Simulation summary

At the r²SCAN level, C14 Mo2Co3Si shows an average on-site plus induced spin moment μ_s per Co of 0.73 μB. According to r²SCAN+U, CaCrNpO6 (#163) has an average on-site plus induced spin moment μ_s per Cr of 3 μB. At the r²SCAN+U+rVV10 level, RbNaFe2I8 (#147) shows an average on-site plus induced spin moment μ_s per Fe of 5 μB. At the r²SCAN+U level, Na3MnCr3O8 (#166) shows an average on-site plus induced spin moment μ_s per Mn of 3 μB and an average on-site plus induced spin moment μ_s per Cr of 3 μB. At the r²SCAN level, LaCr2C2 (I4/mmm) (remark: With all its spins parallel, the crystal lies 66 meV per spin above this order in r2SCAN, which is far less than in the model. So its spins don't follow the model, and none of these values can be relied on) shows an average on-site plus induced spin moment μ_s per Cr of 1.17 μB. According to r²SCAN, Sr2Fe2Ge2N (#12) has an average on-site plus induced spin moment μ_s per Fe of 2.73 μB. At the r²SCAN level, cubic perovskite BaRuO3 (Pm-3m) shows an average on-site plus induced spin moment μ_s per Ru of 2.18 μB. At the r²SCAN+U level, Ag2VF6 (#14) shows an average on-site plus induced spin moment μ_s per V of 1 μB. According to r²SCAN, K3Ag2MnCl8 (#164) has an average on-site plus induced spin moment μ_s per Mn of 3.99 μB. At the r²SCAN+U level, CoFeP2O7 (P1) shows an average on-site plus induced spin moment μ_s per Co of 3 μB and an average on-site plus induced spin moment μ_s per Fe of 4 μB. According to r²SCAN+rVV10, BaLaNiS3 (#63) has an average on-site plus induced spin moment μ_s per Ni of 1 μB. At the r²SCAN level, Ba2MnSbO6 (#225) shows an average on-site plus induced spin moment μ_s per Mn of 3.99 μB. According to r²SCAN+U, Mg4Mo2O9 (#15) has an average on-site plus induced spin moment μ_s per Mo of 1 μB. At the r²SCAN level, InHfF6 (Fm-3m) shows an average on-site plus induced spin moment μ_s per In of 1 μB. At the r²SCAN level, BaNi2Rh (#160) shows an average on-site plus induced spin moment μ_s per Rh of 0.40 μB. At the r²SCAN level, Li3PaV2S6 (#12) shows an average on-site plus induced spin moment μ_s per V of 2.83 μB. According to r²SCAN, Rb2NaCrH6 (Fm-3m) has an average on-site plus induced spin moment μ_s per Cr of 3 μB. At the r²SCAN+U level, Cr2(PO4)(P2O7) (#15) shows an average on-site plus induced spin moment μ_s per Cr of 2.5 μB. According to r²SCAN, ErNi4Au (#216) has an average on-site plus induced spin moment μ_s per Ni of 0.33 μB. At the r²SCAN level, MnGa2AsO8 (#65) shows an average on-site plus induced spin moment μ_s per Mn of 2.24 μB. At the r²SCAN+U level, Tl4WF7 (#12) shows an average on-site plus induced spin moment μ_s per W of 3 μB. At the r²SCAN+U+rVV10 level, CaMnCl6 (#5) shows an average on-site plus induced spin moment μ_s per Mn of 3 μB. According to r²SCAN+U, Ba3MnNb2O9 (#164) has an average on-site plus induced spin moment μ_s per Mn of 5 μB. At the r²SCAN+U level, CrMoO4F (#129) shows an average on-site plus induced spin moment μ_s per Cr of 3 μB. According to r²SCAN, AgPdTeO6 (#163) has an average on-site plus induced spin moment μ_s per Ag of 0.99 μB. According to r²SCAN, Sr4Fe3IrO12 (P4/m) has an average on-site plus induced spin moment μ_s per Ir of 2.8 μB. At the r²SCAN level, Ca2ScRuO6 (#14) shows an average on-site plus induced spin moment μ_s per Ru of 2.9 μB. According to r²SCAN+U, MnTiTeO6 (#163) has an average on-site plus induced spin moment μ_s per Mn of 5 μB. At the r²SCAN+U level, FeB2O4 (#2) shows an average on-site plus induced spin moment μ_s per Fe of 4 μB. According to r²SCAN+U, serrabrancaite (MnPO4·H2O) has an average on-site plus induced spin moment μ_s per Mn of 4 μB. At the r²SCAN+U level, La2MgMoO6 (#2) shows an average on-site plus induced spin moment μ_s per Mo of 2 μB. At the r²SCAN+U level, Li2CuP2O7 (#15) shows an average on-site plus induced spin moment μ_s per Cu of 1 μB.